DFT-PBEsol predicts that AuP3O8 (C2/m) (remark: doubtful: two programs disagree under PBEsol) has a harmonic mean of the directional hole effective masses of 5.955 m_e. DFT (r2SCAN) predicts that Ca2CrP3 (P-1) (remark: without LO-TO splitting) has an ω_max(Γ) of 475 cm⁻¹. DFT (r2SCAN) predicts that beta-Al2TiO5 (Cmcm) (+2% uniaxial strain along [001]) has an atomic volume of 10 Å^3/atom. hybrid DFT (HSE06) predicts that Ti6CrOsRu4 (Immm) has a D(E) averaged from about 0.4 eV below to about 0.4 eV above EF of 0.306 states/eV per atom, a spin polarization near EF of -54.14 % and a maximum site-projected spin moment of 3.060 μB. hybrid DFT (HSE06) predicts that Nb3Ta4W (P4/mmm, No. 123) (remark: doubtful: it includes the strain energy of another functional's geometry) has a ΔHf of 0.0 eV per atom. DFT-PBEsol predicts that CaO5Si2 (C2/c, No. 15) (lattice fixed to that of CaGe2O5) has a me* of 0.39 m_e. MACE-MPA-0 (machine-learned potential) gives AlGa2N3 (Cm, No. 8) (ordered Cm structure with 50% unlike-atom pairs) an atomic volume of 11 Å^3/atom. hybrid DFT (HSE06) gives AlGaIn2N4 (Amm2, No. 38) an a-axis lattice constant of 3.314 angstrom, a b-axis lattice constant of 6.628 angstrom, a unit-cell edge length c of 9.482 angstrom, a D_calc of 6.098 g/cm^3, a mean distance to the closest neighbouring atom of 1.982 angstrom and a minimum distance from Ga to its nearest neighbors of 1.960 angstrom. DFT-PBEsol gives NiSi3Zr (Cmmm, No. 65) a lowest optical phonon frequency at Γ (imaginary shown as negative) of 83.08 cm⁻¹. PBEsol+SOC predicts that NpTe (Pm-3m) has a D(E) averaged from about 0.2 eV below to about 0.2 eV above EF of 2.517 states/eV per atom, a maximum site-projected spin moment of 3.895 μB and a largest single-atom μ_orb (magnitude) of 3.302 μB. PET-OMat-S (machine-learned potential) predicts that CoCu3 (Cmmm) has a bulk modulus B0 of 154 GPa. WC predicts that CoFeRhV (Pmmm, No. 47) has a magnetic moment per atom of 0.3 μB/atom. hybrid DFT (HSE06) gives AgLa2Rh3 (R-3m, No. 166) a D(E) averaged from about 0.2 eV below to about 0.2 eV above EF of 0.465 states/eV per atom. SevenNet-l3i5 (machine-learned potential) predicts that La2O6SrTi (R-3, No. 148) (remark: without LO-TO splitting) has an ω_max(Γ) of 634 cm⁻¹. DFT-PBEsol gives cubic tantalum mononitride an elastic constant C44 of 64.07 GPa, a Poisson's ratio νH in the Hill approximation of 0.338, a longitudinal acoustic velocity (polycrystalline average) of 5.867 km/s, a polycrystalline shear wave velocity of 2.901 km/s and a Debye temperature derived from elastic moduli of 443.2 K. GFN1-xTB (tight binding) predicts that MoNbS8W2 (Pmm2, No. 25) (remark: without LO-TO splitting) has an ω_max(Γ) of 440 cm⁻¹.